Simulation summary

When the (010) surface of La2CoIrO6 (P21/c) (ending in 2 O over La) is calculated with r²SCAN, the surface energy σ is 1.4 J m⁻².
We ran r2SCAN with HSE06 band edges on an O monovacancy in O8 Sn3 Ti1 (Immm) (site 8m at 0.24 0 0.19) (remark: further charges may be stable) and found that its ZPL energy for hole capture by the 0 charge state is 2.37 eV, its d_FC (hole capture, initial charge state 0) is 1.31 eV, its average vibrational quantum for hole capture by a center of charge 0 is 44 meV, its lower bound on the electron–phonon coupling strength (Huang–Rhys S) for hole capture at defect charge 0 is 29.9, its crossing-point barrier for nonradiative multiphonon hole capture by the center in charge state 0 is 0.21 eV and its peak emission energy E_em for hole capture at charge 0 (if radiative) is 1.06 eV.
We ran HSE on a (001) slab of Ba1 Ir2 Si9 (C2/c) (outermost layer Si, subsurface 2 Si, from the bulk band edges) and found that its E_vac − E_VBM is 4.6 eV.
We ran r2SCAN+rVV10 with HSE06 band edges on a F-for-I substitution in I4 Re6 Se7 (R3c) (site 18b at 0.07 0.4 0.95) and found that its number of unpaired electrons in the 0 charge state is 0.00 and its number of unpaired electrons in the -1 charge state is 1.
We ran r²SCAN on a (110) slab of Al2 In1 N3 (Cmc2_1) (outermost layer InAlN, subsurface N) and found that its surface energy σ is 2.0 J m⁻².
When an O monovacancy in Ca1 Hf1 O7 Ti2 (P-1) (site 2i at 0.07 0.22 0.79) is calculated with r2SCAN with HSE06 band edges (remark: further charges may be stable), the number of unpaired electrons in the +2 charge state is 0.00, the number of unpaired electrons in the +1 charge state is 1 and the number of unpaired electrons in the 0 charge state is 0.00.
We ran PBE0 on a Nb-for-Hf substitution neighboring a Hf monovacancy in monoclinic hafnium oxide (P2_1/c) (remark: Nb_Hf–v_Hf(-4) may not be converged; Nb_Hf–v_Hf can rearrange into a lower defect; v_Hf(-4) may not be converged) and found that its pairing energy (Nb_Hf⁰ + V_Hf⁴⁻ → (Nb_Hf-V_Hf)⁴⁻, positive means attraction) is 0.34 eV.
We ran r²SCAN on Ga1 Ni2 O4 (Fd-3m) and found that its cell volume per atom is 10 Å3/atom.
When Cu on Zn's site next to N on O's site in wurtzite ZnO (P63mc) is calculated with r²SCAN, the metastable trap level E_t − E_v (+/0) is 0.18 eV.
We ran r2SCAN with HSE06 band edges on a Ga monovacancy in Ga1 In1 N2 (Pmc2_1) and found that its zero-phonon energy for electron capture at a centre of charge +2 is 0.91 eV, its reorganisation energy λ for electron capture by a centre of charge +2 is 0.52 eV, its mean phonon energy ħω for electron capture at q = +2 is 55 meV, its lower-bound Huang-Rhys factor for capture of an electron by the defect with charge +2 is 9.4 and its classical NMP barrier (e⁻ capture, initial charge state +2) is 0.07 eV.
When a (0001) slab of hexagonal perovskite Ba3CaRu2O9 (outermost layer half a plane of Ca, subsurface 3 O) is calculated with r²SCAN, the shift of the outer Ca atoms toward the vacuum, relative to the slab midplane is -0.16 Å.
When a random solid solution of MoTe0.727S1.273 (R3m) is calculated with HSE, the energy gap E_g from the VBM to the CB valley at k ≈ (0.18, 0.18, 0) is 1.53 eV and the energy gap E_g from the VBM to the CB valley at k ≈ (0.34, 0.33, 0.5) is 1.54 eV.
We ran r2SCAN+rVV10 on a (01-2) slab of C18H20Cu2I2N2O4S2 (P-1) (outermost layer H, subsurface H, O, C, H, H, HI, CH, H, C2OH and CNS) and found that its shift of the outer H atoms toward the vacuum, relative to the slab midplane is 0.02 Å.
We ran r²SCAN on a neutral Ge vacancy in alpha-quartz GeO2 (P3121) (Ge-rich) and found that its change in total magnetic moment is 0.0 μ_B.
When an O-on-Se antisite in Cu1 O1 Se1 Y1 (P4/nmm) is calculated with r2SCAN with HSE06 band edges (remark: further charges may be stable), the 300 K emission peak width (FWHM) for capture of a VBM hole by the -2 charge state is 0.39 eV.
We ran r2SCAN with HSE06 band edges on barium hexafluorohafnate (BaHfF6) (Cmme) (remark: only lower bounds) and found that its n-type Fermi-level limit below the conduction band edge is 1.93 eV.
When a (10-11) slab of indium triphosphide (InP3) (R-3m) (outermost layer In, subsurface P) is calculated with r²SCAN, the WF is 4.6 eV.
When a Pb monovacancy in lead sesquioxide (Pb2O3) (P2_1/c) (site 4e at 0.39 0.74 0.85, in equilibrium with the phases into which the crystal would decompose) is calculated with r2SCAN with HSE06 band edges (remark: further charges may be stable; From another starting structure this defect rearranged the whole cell, so a lower form exists, its energies are upper limits, and its levels may be wrong), the formation energy at the VBM for charge state 0 is 1.68 eV and the formation energy at the VBM for charge state -2 is 3.27 eV.
We ran r²SCAN on a dilute Si solute in ScNbB4 (Immm) (remark: it replaces B; with a chemical potential of -1.15 eV for the replaced atom) and found that its enthalpy of dissolution of the solute from its elemental form is 1.35 eV.
We ran HSE on a Si-for-Hf substitution neighboring a Si-for-Hf substitution in HZO (HfZrO4) (Pc) (an ordered alloy) and found that its M_tot (q = +1) is 1 μ_B and its M_tot (q = 0) is 0 μ_B.
When a (101) slab of Cs1 Dy1 Mo2 O8 (P2/c) (outermost layer O, subsurface O and 2 O, from the bulk band edges) is calculated with HSE (remark: 4f levels left out), the E_vac − E_VBM is 8.6 eV.
When a random solid solution of ZnSnAs0.75Sb1.25 (I-42d) is calculated with r2SCAN+rVV10, the formation enthalpy is -0.1 eV/atom.
When a (010) slab of K2HgCl4·H2O (Pbam) (outermost layer KCl2, subsurface K, from the bulk band edges) is calculated with HSE, the E_vac − E_VBM is 6.7 eV.
We ran r²SCAN on the (100) surface of Heusler Ni2MnSb (Fm-3m) (ending in MnSb over 2 Ni) and found that its WF is 3.9 eV.
When the Br self-interstitial in Br3 C1 Li1 N2 Sr2 (Fd-3m) is calculated with r2SCAN with HSE06 band edges, the zero-phonon energy for electron capture at a centre of charge 0 is 4.00 eV, the reorganisation energy λ for electron capture by a centre of charge 0 is 1.29 eV, the PL peak position for radiative electron capture by the 0 charge state is 2.71 eV and the spectral width of the emission at T = 300 K (e⁻ capture, initial q = 0) is 0.63 eV.
We ran r2SCAN with HSE06 band edges on a Hf-for-Y substitution in YAG (YAG) (Ia-3d) (in the growth that favours it most) (remark: further charges may be stable) and found that its formation energy at the VBM for charge state +1 is -4.26 eV and its formation energy at the VBM for charge state -1 is 7.59 eV.
We ran r²SCAN on a (10-1) slab of Al1 B2 Bi1 O6 (C2) (outermost layer O, subsurface O and O, from the bulk band edges) and found that its E_vac − E_VBM is 8.6 eV.
We ran r2SCAN with HSE06 band edges on a F monovacancy in ReO3-type scandium fluoride and found that its trap level E_t − E_v (+/0) is 6.99 eV, its trap depth E_c − E_t (+/0) is 1.81 eV, its trap level E_t − E_v (0/-) is 8.22 eV and its trap depth E_c − E_t (0/-) is 0.58 eV.
When a (10-10) slab of Ag1 Er1 Pb1 (P-62m) (outermost layer half a plane of Ag1 Er1 Pb1, subsurface Ag) is calculated with r²SCAN, the mean of the two principal surface stresses (tension positive) is 0.4 N/m.
When a (105) slab of Al10 Au5 Gd2 Si2 (I4/mmm) (outermost layer Gd, subsurface Al) is calculated with r²SCAN, the mean of the two principal surface stresses (tension positive) is 0.6 N/m.
We ran r2SCAN with HSE06 band edges on a Mo-for-Zr substitution in tetragonal zirconia and found that its ZPL energy for hole capture by the +1 charge state is 2.89 eV, its d_FC (hole capture, initial charge state +1) is 0.96 eV, its average vibrational quantum for hole capture by a center of charge +1 is 73 meV, its crossing-point barrier for nonradiative multiphonon hole capture by the center in charge state +1 is 0.97 eV, its peak emission energy E_em for hole capture at charge +1 (if radiative) is 1.93 eV and its 300 K emission peak width (FWHM) for capture of a VBM hole by the +1 charge state is 0.66 eV.
When Zn interstitial migration in yttrium fluoride (YF3) (Pnma) (orthorhombic, +2 charge state) is calculated with r²SCAN, the E_m along [0 1 0] is 1.44 eV and the upper bound to the energy barrier for migration in three dimensions is 2.02 eV.